First-principles data

Ba₂CrVSO₅ [I4mm] was studied in SevenNet-0 (machine-learned potential) (remark: not the ground state), where its lowest Γ-point phonon frequency excluding acoustic modes (imaginary reported as negative) equals -140.4 cm⁻¹. Na₂Ag₂Br₃I [P4/mmm] was studied in PBE0, where its V/N equals 27.1 A^3/atom. Within DFT-r2SCAN, TiTaAl₂ [Cmmm] is found to have an E_f of -0.38 eV atom⁻¹. Within DFT-r2SCAN, BaNi₃Li₂ [P6/mmm] (constrained to the BaNi₃Zn₂ lattice) is found to have a nearest-neighbor distance averaged over all atoms of 2.579 angstrom and an average Li-site bond length (6 nearest neighbors) of 2.471 angstrom. Within r²SCAN-L, K₂SCl₄Br₂ [I4/m] is found to have a V/N of 26.9 A^3/atom. Within DFT-r2SCAN, Na [Im-3m] (-2.25% biaxial strain in the (111) plane, other dimensions held) is found to have a theoretical electronic band gap of 0.00 eV. Measurements on unstrained Na (bcc, Im-3m) find a band gap of 0 eV (a metal, no gap). Tl2MoO2S2 [C2/c] (on the lattice of K2MoO2S2) was studied in DFT-HSE06, where its theoretical electronic band gap equals 2.79 eV. Within HSE12, Al₃P₂As [C2/m] (constrained to the Ga₃P₂As lattice) is found to have a theoretical electronic band gap of 1.11 eV. YInAl₂N₄ [I4̄] (+4.5% equibiaxial strain in (001), other strain components zero) was studied in DFT-PBEsol, where its lowest Γ-point phonon frequency excluding acoustic modes (imaginary reported as negative) equals 161.0 cm⁻¹. InGa₅ScSb₇ [R3m] (constrained to the InGa₅AlSb₇ lattice) was studied in PET-OMat-S+D3(BJ) (machine-learned potential) (remark: without LO-TO splitting), where its highest Γ-point phonon frequency equals 258 cm⁻¹. Zn4SSe3 [P-43m] (at 6 GPa) was studied in AM05, where its V/N equals 20.6 A^3/atom. Within DFT-PBEsol, Ta₂NbSi [Ama2] (+1% equibiaxial strain in (010), other strain components zero) is found to have a lowest Γ-point phonon frequency excluding acoustic modes (imaginary reported as negative) of -39.76 cm⁻¹. Within DFT-HSE06, Y₂Mn₂FeCoGe₄ [C222] is found to have an E_f of -0.57 eV atom⁻¹. Within DFT-PBEsol, Mg₂Zn₃O₅ [I4̄m2] (-2% (001) biaxial strain) is found to have a lowest Γ-point phonon frequency excluding acoustic modes (imaginary reported as negative) of 75.25 cm⁻¹, a lattice thermal conductivity (κ_xx + κ_yy + κ_zz)/3 at 300 K of 27.76 W/(m K), a lattice thermal conductivity perpendicular to the c axis at 300 K of 32.81 W/(m K) and an average lattice thermal conductivity of the isotopically pure crystal at 300 K of 29.82 W/(m K). ZrPtNiZn [Imm2] was studied in DFT-PBEsol, where its V/N equals 15.1 A^3/atom. Within DFT-HSE06, NiCuGa [Amm2] is found to have a V/N of 14.3 A^3/atom.